DFT results

According to r²SCAN+rVV10, Cu2HgI2Cl2 [P2, no. 3] has a field gradient Vzz (I) of 51.2 ×10²¹ V/m², a field gradient's asymmetry (I) of 0.63, a quadrupole coupling size (I) of 852 MHz, a highest NQR line (I) of 240 MHz, a field gradient Vzz (Cl) of -8.18 ×10²¹ V/m² and a field gradient's asymmetry (Cl) of 0.32. At the r²SCAN+U level, Fe-1212 (Sr2YCu2FeO7) [Ima2, no. 46] shows a field gradient Vzz (Sr) of -2.96 ×10²¹ V/m², a field gradient's asymmetry (Sr) of 0.57, a quadrupole coupling size (Sr) of 21.8 MHz, a highest NQR line (Sr) of 3.54 MHz, a field gradient Vzz (Y) of -2.91 ×10²¹ V/m² and a field gradient's asymmetry (Y) of 0.02. At the r²SCAN level, Mn2Fe3 intermetallic [C2/c, no. 15] shows a field gradient Vzz (Mn) of -1.65 ×10²¹ V/m², a field gradient's asymmetry (Mn) of 0.78, a quadrupole coupling size (Mn) of 13.2 MHz and a highest NQR line (Mn) of 3.61 MHz. At the r²SCAN+rVV10 level, NaTlCdCl4 (sodium thallium cadmium chloride) [P21/m, no. 11] shows a field gradient Vzz (Na) of -0.62 ×10²¹ V/m², a field gradient's asymmetry (Na) of 0.14, a quadrupole coupling size (Na) of 1.57 MHz, a highest NQR line (Na) of 0.786 MHz, a field gradient Vzz (Tl) of -7.90 ×10²¹ V/m² and a field gradient's asymmetry (Tl) of 0.63. According to r²SCAN, Ti12AgIn3 intermetallic [P4/mmm, no. 123] has a field gradient Vzz (Ag) of 1.26 ×10²¹ V/m² and a field gradient's asymmetry (Ag) of 0.00. According to r²SCAN+rVV10, FeGeOSe [Pca21, no. 29] has a field gradient Vzz (O) of 3.02 ×10²¹ V/m², a field gradient's asymmetry (O) of 0.95, a quadrupole coupling size (O) of 1.87 MHz, a highest NQR line (O) of 0.498 MHz, a field gradient Vzz (Se) of -14.8 ×10²¹ V/m² and a field gradient's asymmetry (Se) of 0.46. According to r²SCAN, TlMnVSe3 (thallium manganese vanadium selenide) [Cmcm, no. 63] has a field gradient Vzz (Tl) of -6.96 ×10²¹ V/m², a field gradient's asymmetry (Tl) of 0.10, a field gradient Vzz (Mn) of -3.40 ×10²¹ V/m², a field gradient's asymmetry (Mn) of 0.76, a quadrupole coupling size (Mn) of 27.1 MHz and a highest NQR line (Mn) of 7.47 MHz. At the r²SCAN+rVV10 level, C15H13F2NO4 [P-1] shows a field gradient Vzz (N) of -8.39 ×10²¹ V/m², a field gradient's asymmetry (N) of 0.04, a quadrupole coupling size (N) of 4.15 MHz and a highest NQR line (N) of 3.15 MHz. At the r²SCAN level, Ce2Co4GeP3 [P-4m2, no. 115] shows a field gradient Vzz (Ge) of -11.3 ×10²¹ V/m², a field gradient's asymmetry (Ge) of 0.00, a quadrupole coupling size (Ge) of 53.5 MHz and a highest NQR line (Ge) of 8.92 MHz. At the r²SCAN+rVV10 level, Ra2P7I [P21/m, no. 11] shows a field gradient Vzz (I) of -5.93 ×10²¹ V/m², a field gradient's asymmetry (I) of 0.39, a quadrupole coupling size (I) of 98.6 MHz and a highest NQR line (I) of 28.8 MHz. At the r²SCAN+U level, Li4CoAlO6 (lithium cobalt aluminum oxide) [C2, no. 5] shows a field gradient Vzz (Co) of -16.2 ×10²¹ V/m², a field gradient's asymmetry (Co) of 0.40, a quadrupole coupling size (Co) of 164 MHz, a highest NQR line (Co) of 34.6 MHz, a field gradient Vzz (Al) of 0.33 ×10²¹ V/m² and a field gradient's asymmetry (Al) of 0.07. At the r²SCAN level, HfAg5 intermetallic [C2/m, no. 12] shows a field gradient Vzz (Hf) of 11.2 ×10²¹ V/m², a field gradient's asymmetry (Hf) of 0.85, a quadrupole coupling size (Hf) of 916 MHz and a highest NQR line (Hf) of 181 MHz. At the r²SCAN+rVV10 level, C12H32N2O9 [C2, no. 5] shows a field gradient Vzz (N) of 2.21 ×10²¹ V/m², a field gradient's asymmetry (N) of 0.19, a quadrupole coupling size (N) of 1.09 MHz and a highest NQR line (N) of 0.873 MHz. According to r²SCAN+U, K2MnV4O12 [P21/c] has a field gradient Vzz (K) of 0.75 ×10²¹ V/m², a field gradient's asymmetry (K) of 0.52, a quadrupole coupling size (K) of 1.09 MHz, a highest NQR line (K) of 0.571 MHz, a field gradient Vzz (Mn) of -0.69 ×10²¹ V/m² and a field gradient's asymmetry (Mn) of 0.94. At the r²SCAN+rVV10 level, C5H5Br3GaN [P21/c] shows a field gradient Vzz (N) of -3.48 ×10²¹ V/m², a field gradient's asymmetry (N) of 0.35, a quadrupole coupling size (N) of 1.72 MHz, a highest NQR line (N) of 1.44 MHz, a field gradient Vzz (Ga) of 0.73 ×10²¹ V/m² and a field gradient's asymmetry (Ga) of 0.34. According to r²SCAN, Hf2TaSi2 (hafnium tantalum silicide) [P4/mbm, no. 127] has a field gradient Vzz (Hf) of -11.1 ×10²¹ V/m², a field gradient's asymmetry (Hf) of 0.31, a quadrupole coupling size (Hf) of 907 MHz, a highest NQR line (Hf) of 192 MHz, a field gradient Vzz (Ta) of 3.22 ×10²¹ V/m² and a field gradient's asymmetry (Ta) of 0.00.